First-principles data

At the r2SCAN meta-GGA level, O6 Sr1 Te1 Zr1 (space group P312) shows a root-mean-square displacement of Sr along one axis at 0 K of 0.042 Å, a root-mean-square displacement of Zr along one axis at 0 K of 0.036 Å, a root-mean-square displacement of Te along one axis at 0 K of 0.031 Å and a root-mean-square displacement of O along one axis at 0 K of 0.057 Å.
According to r2SCAN meta-GGA, tetragonal SiS2 (space group I-42d) has a root-mean-square displacement of Si along one axis at 0 K of 0.049 Å and a root-mean-square displacement of S along one axis at 0 K of 0.055 Å.
According to r2SCAN+rVV10, Ba3 F3 Se1 (space group R-3) has a root-mean-square displacement of Ba along one axis at 0 K of 0.040 Å, a root-mean-square displacement of Se along one axis at 0 K of 0.045 Å and a root-mean-square displacement of F along one axis at 0 K of 0.071 Å.
According to r2SCAN meta-GGA, Al1 Cu1 Ge1 Se4 (space group I-4) has a root-mean-square displacement of Cu along one axis at 0 K of 0.053 Å, a root-mean-square displacement of Al along one axis at 0 K of 0.053 Å, a root-mean-square displacement of Ge along one axis at 0 K of 0.041 Å and a root-mean-square displacement of Se along one axis at 0 K of 0.043 Å.
At the r2SCAN+rVV10 level, Ba3SeS2 (space group Immm) shows a root-mean-square displacement of Ba along one axis at 0 K of 0.040 Å, a root-mean-square displacement of Se along one axis at 0 K of 0.046 Å and a root-mean-square displacement of S along one axis at 0 K of 0.058 Å.
At the r2SCAN meta-GGA level, Ba3 Ir2 Mg1 O9 (space group P-3m1) shows a root-mean-square displacement of Ba along one axis at 0 K of 0.034 Å, a root-mean-square displacement of Mg along one axis at 0 K of 0.051 Å, a root-mean-square displacement of Ir along one axis at 0 K of 0.025 Å and a root-mean-square displacement of O along one axis at 0 K of 0.057 Å.
According to r2SCAN+rVV10, Ag1 Hg1 I1 S1 (space group P2_12_12_1) has a root-mean-square displacement of Ag along one axis at 0 K of 0.061 Å, a root-mean-square displacement of Hg along one axis at 0 K of 0.047 Å, a root-mean-square displacement of S along one axis at 0 K of 0.056 Å and a root-mean-square displacement of I along one axis at 0 K of 0.049 Å.
At the r2SCAN meta-GGA level, As4 Hf2 Ni2 Pd2 Ti1 (space group Pm) shows a root-mean-square displacement of Hf along one axis at 0 K of 0.030 Å, a root-mean-square displacement of Ti along one axis at 0 K of 0.043 Å, a root-mean-square displacement of Ni along one axis at 0 K of 0.042 Å, a root-mean-square displacement of Pd along one axis at 0 K of 0.038 Å and a root-mean-square displacement of As along one axis at 0 K of 0.037 Å.
According to r2SCAN meta-GGA, Al4 Ga2 O9 (space group P-3c1) has a root-mean-square displacement of Ga along one axis at 0 K of 0.034 Å, a root-mean-square displacement of Al along one axis at 0 K of 0.042 Å and a root-mean-square displacement of O along one axis at 0 K of 0.048 Å.
At the r2SCAN meta-GGA level, Cs2 F1 O3 P1 (space group Pnma) shows a root-mean-square displacement of Cs along one axis at 0 K of 0.049 Å, a root-mean-square displacement of P along one axis at 0 K of 0.050 Å, a root-mean-square displacement of O along one axis at 0 K of 0.077 Å and a root-mean-square displacement of F along one axis at 0 K of 0.083 Å.
At the r2SCAN+U level, SrCo2(AsO4)2 (space group P-1) shows a root-mean-square displacement of Sr along one axis at 0 K of 0.043 Å, a root-mean-square displacement of Co along one axis at 0 K of 0.044 Å, a root-mean-square displacement of As along one axis at 0 K of 0.036 Å and a root-mean-square displacement of O along one axis at 0 K of 0.060 Å.
At the r2SCAN+U level, layered LiCrO2 (space group R-3m) shows a root-mean-square displacement of Li along one axis at 0 K of 0.088 Å, a root-mean-square displacement of Cr along one axis at 0 K of 0.035 Å and a root-mean-square displacement of O along one axis at 0 K of 0.050 Å.
At the r2SCAN meta-GGA level, S3 Sr2 Zn1 (space group Pnma) shows a root-mean-square displacement of Sr along one axis at 0 K of 0.044 Å, a root-mean-square displacement of Zn along one axis at 0 K of 0.046 Å and a root-mean-square displacement of S along one axis at 0 K of 0.053 Å.
At the r2SCAN+rVV10 level, Au1 Cs1 S3 (space group C2/c) shows a root-mean-square displacement of Cs along one axis at 0 K of 0.053 Å, a root-mean-square displacement of Au along one axis at 0 K of 0.043 Å and a root-mean-square displacement of S along one axis at 0 K of 0.062 Å.
At the r2SCAN+rVV10 level, Ca1 La2 Se4 (space group I-42d) shows a root-mean-square displacement of Ca along one axis at 0 K of 0.056 Å, a root-mean-square displacement of La along one axis at 0 K of 0.036 Å and a root-mean-square displacement of Se along one axis at 0 K of 0.043 Å.
At the r2SCAN meta-GGA level, C36 HfZn2 shows a root-mean-square displacement of Hf along one axis at 0 K of 0.031 Å and a root-mean-square displacement of Zn along one axis at 0 K of 0.043 Å.
At the r2SCAN+U level, Ni1 O12 P4 Zn1 (space group C2/c) shows a root-mean-square displacement of Zn along one axis at 0 K of 0.043 Å, a root-mean-square displacement of Ni along one axis at 0 K of 0.040 Å, a root-mean-square displacement of P along one axis at 0 K of 0.040 Å and a root-mean-square displacement of O along one axis at 0 K of 0.059 Å.
At the r2SCAN meta-GGA level, O9 Si3 Sn1 Sr1 (space group P-6c2) shows a root-mean-square displacement of Sr along one axis at 0 K of 0.046 Å, a root-mean-square displacement of Sn along one axis at 0 K of 0.031 Å, a root-mean-square displacement of Si along one axis at 0 K of 0.040 Å and a root-mean-square displacement of O along one axis at 0 K of 0.057 Å.
At the r2SCAN meta-GGA level, Cu3WO6 (space group Pa-3) shows a root-mean-square displacement of Cu along one axis at 0 K of 0.047 Å, a root-mean-square displacement of W along one axis at 0 K of 0.028 Å and a root-mean-square displacement of O along one axis at 0 K of 0.055 Å.
According to r2SCAN meta-GGA, Ag1 Cd2 Ga1 S4 (space group Pmn2_1) has a root-mean-square displacement of Ag along one axis at 0 K of 0.055 Å, a root-mean-square displacement of Cd along one axis at 0 K of 0.047 Å, a root-mean-square displacement of Ga along one axis at 0 K of 0.044 Å and a root-mean-square displacement of S along one axis at 0 K of 0.053 Å.
At the r2SCAN meta-GGA level, O8 Rb3 Ta1 (space group I-42m) shows a root-mean-square displacement of Rb along one axis at 0 K of 0.055 Å, a root-mean-square displacement of Ta along one axis at 0 K of 0.033 Å and a root-mean-square displacement of O along one axis at 0 K of 0.068 Å.
According to r2SCAN+rVV10, I4 Se1 Tl6 (space group P4/mnc) has a root-mean-square displacement of Tl along one axis at 0 K of 0.048 Å, a root-mean-square displacement of Se along one axis at 0 K of 0.049 Å and a root-mean-square displacement of I along one axis at 0 K of 0.051 Å.
At the r2SCAN+U level, Co1 Ni1 O6 Y2 (space group P2_1/c) shows a root-mean-square displacement of Y along one axis at 0 K of 0.035 Å, a root-mean-square displacement of Ni along one axis at 0 K of 0.037 Å, a root-mean-square displacement of Co along one axis at 0 K of 0.033 Å and a root-mean-square displacement of O along one axis at 0 K of 0.054 Å.
At the r2SCAN+rVV10 level, O7 Se1 Te2 (space group Pmn2_1) shows a root-mean-square displacement of Te along one axis at 0 K of 0.037 Å, a root-mean-square displacement of Se along one axis at 0 K of 0.040 Å and a root-mean-square displacement of O along one axis at 0 K of 0.065 Å.